HfO2 (polar orthorhombic Pca2₁) doped with Sr on 3.12% of the cation sublattice and charge-balanced by vacancies on 1.56% of O sites, +2% biaxial strain relative to the polar phase's (111) plane, lowest-energy orientation for this phase, one Hf31SrO63 SQS cell
functional: DFT-LDA
remark: not checked against measurements
shortest pseudocubic lattice parameter: 5.024 Å
median of the three pseudocubic lattice parameters: 5.052 Å
maximum pseudocubic lattice parameter: 5.235 Å

O-deficient, Ba-doped monoclinic HfO2 (P21/c), 3.12% of cation sites holding Ba and 1.56% of O sites empty for charge neutrality, -3% biaxial strain relative to the polar phase's (001) plane, lowest-energy orientation for this phase, one Hf31BaO63 SQS cell
functional: DFT-LDA
remark: not checked against measurements
shortest pseudocubic lattice parameter: 4.829 Å
median of the three pseudocubic lattice parameters: 5.046 Å
maximum pseudocubic lattice parameter: 5.343 Å

Ti-substituted Pbca Hf0.5Zr0.5O2 (antipolar orthorhombic), Ti/(all cations) = 6.25%, zero external stress, random alloy modelled by one Hf15Zr15Ti2O64 SQS
functional: r²SCAN
remark: not checked against measurements
shortest pseudocubic lattice parameter: 5.006 Å
median of the three pseudocubic lattice parameters: 5.065 Å
maximum pseudocubic lattice parameter: 5.232 Å

tetragonal polymorph of ZrO2 (P42/nmc) with titanium replacing 6.25% of the host cations, +1% biaxial strain relative to the polar phase's (111) plane, lowest-energy orientation for this phase, one Zr30Ti2O64 SQS cell
functional: DFT-LDA
remark: not checked against measurements
shortest pseudocubic lattice parameter: 5.023 Å
median of the three pseudocubic lattice parameters: 5.036 Å
maximum pseudocubic lattice parameter: 5.150 Å

antipolar orthorhombic (Pbca) ZrO2 with Cd on 9.38% of the cation sites and compensating vacancies on 4.69% of the O sites, stress-free, one quasi-random Zr29Cd3O61 cell
functional: GGA-PBEsol
remark: not checked against measurements
shortest pseudocubic lattice parameter: 5.052 Å
median of the three pseudocubic lattice parameters: 5.121 Å
maximum pseudocubic lattice parameter: 5.205 Å

t-phase ZrO2 (space group P42/nmc), coherent with the (011) plane of the polar phase at +1% biaxial strain, in its own most stable orientation
functional: r²SCAN+rVV10
remark: not checked against measurements
shortest pseudocubic lattice parameter: 5.080 Å
median of the three pseudocubic lattice parameters: 5.080 Å
maximum pseudocubic lattice parameter: 5.323 Å

antipolar orthorhombic (Pbca) Hf0.5Zr0.5O2 with La on 6.25% of the cation sites and Ta on 6.25% of the cation sites, stress-free, one quasi-random Hf14Zr14La2Ta2O64 cell
functional: GGA-PBEsol
remark: not checked against measurements
shortest pseudocubic lattice parameter: 5.044 Å
median of the three pseudocubic lattice parameters: 5.093 Å
maximum pseudocubic lattice parameter: 5.248 Å

C-substituted Pbca ZrO2 (antipolar orthorhombic), C/(all cations) = 3.12%, zero external stress, random alloy modelled by one Zr31CO64 SQS
functional: r²SCAN
remark: not checked against measurements
shortest pseudocubic lattice parameter: 5.055 Å
median of the three pseudocubic lattice parameters: 5.103 Å
maximum pseudocubic lattice parameter: 5.267 Å

antipolar Pbca HfO2 doped with 6.25 cat.% Si that successively fills adjacent cation planes perpendicular to the b axis of the polar phase, Hf30Si2O64 supercell, cell shape and volume relaxed to zero stress
functional: r²SCAN
remark: not checked against measurements
shortest pseudocubic lattice parameter: 4.993 Å
median of the three pseudocubic lattice parameters: 5.055 Å
maximum pseudocubic lattice parameter: 5.193 Å

O-deficient, Ni-doped monoclinic HfO2 (P21/c), 9.38% of cation sites holding Ni and 4.69% of O sites empty for charge neutrality, zero external stress, random alloy modelled by one Hf29Ni3O61 SQS
functional: r²SCAN
remark: not checked against measurements
shortest pseudocubic lattice parameter: 5.124 Å
median of the three pseudocubic lattice parameters: 5.142 Å
maximum pseudocubic lattice parameter: 5.295 Å

monoclinic (P21/c) HfO2 with N on 3.12% of the anion sites and F on 3.12% of the anion sites, Hf32O60N2F2 supercell, cell shape and volume relaxed to zero stress
functional: DFT-LDA
remark: not checked against measurements
shortest pseudocubic lattice parameter: 5.065 Å
median of the three pseudocubic lattice parameters: 5.137 Å
maximum pseudocubic lattice parameter: 5.229 Å

tetragonal P42/nmc phase of ZrO2 with 12.5% of its cations replaced by Ce atoms clustered on adjacent sites, Zr28Ce4O64 supercell, cell shape and volume relaxed to zero stress
functional: r²SCAN
shortest pseudocubic lattice parameter: 5.137 Å
median of the three pseudocubic lattice parameters: 5.137 Å
maximum pseudocubic lattice parameter: 5.265 Å

Si-Ce co-doped m-ZrO2 (P21/c), 6.25 cat% Si and 6.25 cat% Ce, zero external stress, random alloy modelled by one Zr28Si2Ce2O64 SQS
functional: r²SCAN
remark: not checked against measurements; the monoclinic phase is strongly distorted
shortest pseudocubic lattice parameter: 5.163 Å
median of the three pseudocubic lattice parameters: 5.166 Å
maximum pseudocubic lattice parameter: 5.408 Å

O-deficient, Be-doped monoclinic ZrO2 (P21/c), 6.25% of cation sites holding Be and 3.12% of O sites empty for charge neutrality, zero external stress, random alloy modelled by one Zr30Be2O62 SQS
functional: r²SCAN+rVV10
remark: not checked against measurements
shortest pseudocubic lattice parameter: 5.151 Å
median of the three pseudocubic lattice parameters: 5.178 Å
maximum pseudocubic lattice parameter: 5.333 Å

O-deficient, Sr-doped monoclinic ZrO2 (P21/c), 6.25% of cation sites holding Sr and 3.12% of O sites empty for charge neutrality, +2% biaxial strain relative to the polar phase's (111) plane, lowest-energy orientation for this phase, one Zr30Sr2O62 SQS cell
functional: r²SCAN+rVV10
remark: not checked against measurements
shortest pseudocubic lattice parameter: 5.027 Å
median of the three pseudocubic lattice parameters: 5.176 Å
maximum pseudocubic lattice parameter: 5.340 Å

P42/nmc-phase ZrO2 whose cation sites are 3.12% Be and whose O sites are 1.56% vacant, the vacancies compensating the dopant, zero external stress, random alloy modelled by one Zr31BeO63 SQS
functional: r²SCAN
remark: not checked against measurements
shortest pseudocubic lattice parameter: 5.090 Å
median of the three pseudocubic lattice parameters: 5.094 Å
maximum pseudocubic lattice parameter: 5.219 Å

O-deficient, Cd-doped monoclinic HfO2 (P21/c), 6.25% of cation sites holding Cd and 3.12% of O sites empty for charge neutrality, zero external stress, random alloy modelled by one Hf30Cd2O62 SQS
functional: GGA-PBEsol
remark: not checked against measurements
shortest pseudocubic lattice parameter: 5.118 Å
median of the three pseudocubic lattice parameters: 5.162 Å
maximum pseudocubic lattice parameter: 5.296 Å

tetragonal (P42/nmc) ZrO2 with Al on 12.5% of the cation sites and compensating vacancies on 3.12% of the O sites, with the dopants filling adjacent cation planes in turn, normal to the polar phase's a axis, Zr28Al4O62 supercell, cell shape and volume relaxed to zero stress
functional: r²SCAN+rVV10
remark: not checked against measurements
shortest pseudocubic lattice parameter: 5.049 Å
median of the three pseudocubic lattice parameters: 5.070 Å
maximum pseudocubic lattice parameter: 5.171 Å

monoclinic (P21/c) HfO2 with Ca on 6.25% of the cation sites and Mo on 6.25% of the cation sites, stress-free, one quasi-random Hf28Ca2Mo2O64 cell
functional: GGA-PBEsol
remark: not checked against measurements
shortest pseudocubic lattice parameter: 5.102 Å
median of the three pseudocubic lattice parameters: 5.185 Å
maximum pseudocubic lattice parameter: 5.269 Å

aluminum and vanadium co-doped ZrO2, antipolar orthorhombic phase (Pbca), at 9.38% and 9.38% of cation sites, respectively, zero external stress, random alloy modelled by one Zr26Al3V3O64 SQS
functional: GGA-PBEsol
remark: not checked against measurements
shortest pseudocubic lattice parameter: 4.972 Å
median of the three pseudocubic lattice parameters: 5.049 Å
maximum pseudocubic lattice parameter: 5.202 Å

O-deficient, Gd-doped monoclinic Hf0.5Zr0.5O2 (P21/c), 6.25% of cation sites holding Gd and 1.56% of O sites empty for charge neutrality, +3% biaxial strain relative to the polar phase's (001) plane, lowest-energy orientation for this phase, one Hf15Zr15Gd2O63 SQS cell
functional: r²SCAN+rVV10
remark: not checked against measurements
shortest pseudocubic lattice parameter: 5.128 Å
median of the three pseudocubic lattice parameters: 5.210 Å
maximum pseudocubic lattice parameter: 5.427 Å

monoclinic HfO2 (P21/c) with compensating vacancies on 1.56% of the O sites and 6.25 cat.% Y successively filling adjacent cation planes perpendicular to the b axis of the polar phase, Hf30Y2O63 supercell, cell shape and volume relaxed to zero stress
functional: DFT-LDA
shortest pseudocubic lattice parameter: 5.071 Å
median of the three pseudocubic lattice parameters: 5.154 Å
maximum pseudocubic lattice parameter: 5.232 Å

antipolar orthorhombic Pbca Hf0.5Zr0.5O2 with an yttrium cation fraction of 6.25% and a compensating oxygen-vacancy concentration of 1.56% of O sites, +2% biaxial strain relative to the polar phase's (111) plane, lowest-energy orientation for this phase, one Hf15Zr15Y2O63 SQS cell
functional: DFT-LDA
remark: not checked against measurements
shortest pseudocubic lattice parameter: 5.035 Å
median of the three pseudocubic lattice parameters: 5.081 Å
maximum pseudocubic lattice parameter: 5.237 Å

O-deficient, Mg-doped monoclinic Hf0.5Zr0.5O2 (P21/c), 6.25% of cation sites holding Mg and 3.12% of O sites empty for charge neutrality, +2% biaxial strain relative to the polar phase's (001) plane, lowest-energy orientation for this phase, one Hf15Zr15Mg2O62 SQS cell
functional: DFT-LDA
remark: not checked against measurements
shortest pseudocubic lattice parameter: 5.081 Å
median of the three pseudocubic lattice parameters: 5.102 Å
maximum pseudocubic lattice parameter: 5.270 Å

polar orthorhombic (Pca21) Hf0.5Zr0.5O2 with Mg on 3.12% of the cation sites and compensating vacancies on 1.56% of the O sites, clamped to the polar phase's (111) plane at +1% biaxial strain, in its own lowest orientation, one quasi-random Zr16Hf15MgO63 cell
functional: DFT-LDA
remark: not checked against measurements
shortest pseudocubic lattice parameter: 5.022 Å
median of the three pseudocubic lattice parameters: 5.037 Å
maximum pseudocubic lattice parameter: 5.211 Å

antipolar orthorhombic (Pbca) ZrO2 with Gd on 6.25% of the cation sites and compensating vacancies on 1.56% of the O sites, stress-free, one quasi-random Zr30Gd2O63 cell
functional: r²SCAN+rVV10
remark: not checked against measurements
shortest pseudocubic lattice parameter: 5.052 Å
median of the three pseudocubic lattice parameters: 5.116 Å
maximum pseudocubic lattice parameter: 5.277 Å

monoclinic (P21/c) Hf0.5Zr0.5O2 with La on 3.12% of the cation sites, Y on 3.12% of the cation sites and compensating vacancies on 1.56% of the O sites, stress-free, one quasi-random Hf15Zr15LaYO63 cell
functional: HSE
remark: not checked against measurements
shortest pseudocubic lattice parameter: 5.161 Å
median of the three pseudocubic lattice parameters: 5.210 Å
maximum pseudocubic lattice parameter: 5.333 Å

tetragonal polymorph of ZrO2 (P42/nmc) with 3.12% of its cation sites taken by Zn and 3.12% by W, zero external stress, random alloy modelled by one Zr30ZnWO64 SQS
functional: r²SCAN
remark: not checked against measurements
shortest pseudocubic lattice parameter: 5.091 Å
median of the three pseudocubic lattice parameters: 5.093 Å
maximum pseudocubic lattice parameter: 5.256 Å

P42/nmc-phase Hf0.5Zr0.5O2 whose cation sites are 6.25% La and whose O sites are 1.56% vacant, the vacancies compensating the dopant, -3% biaxial strain relative to the polar phase's (001) plane, lowest-energy orientation for this phase, one Hf15Zr15La2O63 SQS cell
functional: r²SCAN+rVV10
remark: not checked against measurements; the tetragonal cell is distorted, and is tetragonal only on average
shortest pseudocubic lattice parameter: 4.914 Å
median of the three pseudocubic lattice parameters: 5.123 Å
maximum pseudocubic lattice parameter: 5.284 Å

antipolar Pbca ZrO2 co-doped with 3.12% Ta on the cation sublattice and 1.56% N on the anion sublattice, zero external stress, random alloy modelled by one Zr31TaO63N SQS
functional: r²SCAN
remark: not checked against measurements
shortest pseudocubic lattice parameter: 5.041 Å
median of the three pseudocubic lattice parameters: 5.096 Å
maximum pseudocubic lattice parameter: 5.264 Å

tetragonal (P42/nmc) ZrO2 with Ga on 12.5% of the cation sites and compensating vacancies on 3.12% of the O sites, clamped to the polar phase's (001) plane at 0% biaxial strain, in its own lowest orientation, one quasi-random Zr28Ga4O62 cell
functional: GGA-PBEsol
remark: not checked against measurements; the tetragonal cell is distorted, and is tetragonal only on average
shortest pseudocubic lattice parameter: 5.036 Å
median of the three pseudocubic lattice parameters: 5.068 Å
maximum pseudocubic lattice parameter: 5.249 Å

tetragonal polymorph of Hf0.5Zr0.5O2 (P42/nmc) with 6.25% of its cation sites taken by Sc and 3.12% by W, zero external stress, random alloy modelled by one Zr15Hf14Sc2WO64 SQS
functional: r²SCAN
remark: not checked against measurements
shortest pseudocubic lattice parameter: 5.074 Å
median of the three pseudocubic lattice parameters: 5.076 Å
maximum pseudocubic lattice parameter: 5.214 Å